{"formula": "W substituting for Al at the Σ7 (321)[-111] symmetric tilt grain boundary in CsCl-type NiAl", "case": "1.09 solute atoms per nm²", "xc": "GGA-PBEsol", "remark": "not checked against measurements", "segregation energy from the same sort of site in bulk NiAl (negative if bound) at the most stable site [eV]": -0.39}